First-principles data

- AlCl3I on Al-terminated θ-CuAl2(001): RPBE//rev-vdW-DF2 (remark: the same calculation in rev-vdW-DF2 missed its lab check; some starts fell apart, so it may be short-lived) E_f (vs. Al(s), HCl(g), HI(g), H2(g)) -5.09 eV
- RuF on Ru/Si-terminated RuSi(110) (CsCl prototype): rev-vdW-DF2 (remark: this method missed its lab check) formation energy with Ru(s), HF(g) and H2(g) as reference states 0.88 eV
- CCO on O/Ru(0001) at an O precoverage of 13.8 atoms/nm², supercell area of 1.02 nm²: rev-vdW-DF2 (remark: this method missed its lab check on clean surfaces) formation energy relative to CH4(g), H2O(g) and H2(g) 4.17 eV, shift in adsorption energy vs. the clean surface (positive if weaker) 1.71 eV
- F_i defect in amorphous In-Ga oxide, cation ratio In:Ga = 1:1, fluoride site at q = -1, F–In bond lengths 2.21, 2.32 and 2.39 Å, EF at the CBM, referenced to ½F2: HSE06 (relaxed in HSE06) (remark: a learned potential made the glass; not checked against measurements; one site in one model) formation energy in charge state -1 -3.09 eV
- Co(CH3CH(CH3)NCHCNCH(CH3)CH3)(iPr-dad) adsorbed on Si-terminated CoSi2(111), iPr-dad: 1,4-diisopropyl-1,4-diazabutadiene: rev-vdW-DF2 (remark: this method missed its lab check; close to its periodic image, so may depend on the cell's size) E_f (vs. Co(s), CH4(g), NH3(g), H2(g)) 12.24 eV
- adsorbed SiI2CH3 on the silicon-terminated (210) surface of TiSi (indexed with b < c < a): rev-vdW-DF2 (remark: this method missed its lab check; some starts fell apart, so it may be short-lived) E_f (vs. CH4(g), SiH4(g), HI(g), H2(g)) -3.20 eV
- V_C near the 4H-SiC/SiO2 interface, SiO2 on both polar faces, 6.4 Å into the 4H-SiC from interface 1, the Si face, (0001), of 4H-SiC against SiO2, at a site bonded to 4 Si, Fermi level at the VBM of 4H-SiC, against graphite: r2SCAN (remark: one site in one model; not checked against measurements) defect formation energy in charge state +2 2.37 eV, defect formation energy in charge state +1 3.48 eV, defect formation energy in charge state 0 4.82 eV, defect formation energy in charge state -1 7.04 eV, defect formation energy in charge state -2 9.39 eV
- adsorbed AlHF on W(110): RPBE//rev-vdW-DF2 (remark: the same calculation in rev-vdW-DF2 missed its lab check) formation energy referenced to solid aluminum and HF gas -2.83 eV
- F interstitial in amorphous In-Ga-Zn-O (In:Ga:Zn = 1:3:6), fluoride site in the -1 state, F–cation distances 1.99 Å (Ga) and 2.00 Å (Zn), EF at the CB edge, ref. ½F2: HISS (remark: a learned potential made the glass; not checked against measurements; one site in one model) formation energy in charge state -1 -3.82 eV
- CH2 adsorbed on Si-terminated Mo3Si(110): rev-vdW-DF2 (remark: this method missed its lab check) energy of formation from CH4(g) and H2(g) 0.89 eV
- adsorbed MoHOF3 on Mo(110): RPBE//rev-vdW-DF2 (remark: the same calculation in rev-vdW-DF2 missed its lab check; some starts fell apart, so it may be short-lived) E_f (vs. Mo(s), HF(g), H2O(g), H2(g)) -2.83 eV
- fluorine interstitial in a-Ga2O3, site where it relaxes to a fluoride ion in charge state -1, F coordinated to two Ga atoms at 1.95 and 2.00 Å, EF at the CBM, relative to ½F2: r2SCAN (remark: a learned potential made the glass; not checked against measurements; one site in one model; includes a lasting rearrangement of the glass) formation energy in charge state -1 -3.48 eV
- SiH3SiH2 adsorbed on Si-terminated tetragonal MoSi2(112): RPBE//rev-vdW-DF2 (remark: the same calculation in rev-vdW-DF2 missed its lab check) energy of formation from SiH4(g) and H2(g) -0.37 eV
- interstitial F in amorphous In-Ga-Zn oxide (In:Ga:Zn = 1:2:1), at a site where it rests at charge -1 as a fluoride ion, with F bonded to Ga at 2.18 Å, In at 2.19 Å, Zn at 2.49 Å, Fermi level at the conduction band minimum, against ½F2: HSE06 (remark: a learned potential made the glass; not checked against measurements; one site in one model) formation energy in charge state -1 -3.03 eV
- O vacancy binding two H atoms in amorphous In-Ga-O (In:Ga = 3:1), mean over sites, Fermi level at the conduction band minimum, against ½O2 and ½H2: HISS (remark: a learned potential made the glass; not checked against measurements) formation energy in charge state +2 3.11 eV, formation energy in charge state 0 4.32 eV
- single F-for-O substitution in a low-density model of amorphous InGaZnO4 at 5.24 g/cm³, O site, d(O–Ga) = 1.86, 1.90 Å and d(O–Zn) = 2.03, 2.27 Å in the defect-free cell, EF = E_CBM, chemical potentials from ½F2 and ½O2: HSE06 (relaxed in HSE06) (remark: a learned potential made the glass; not checked against measurements; one site in one model; the ion has left its site, so it's more like an interstitial near a neutral vacancy) formation energy in charge state -1 0.53 eV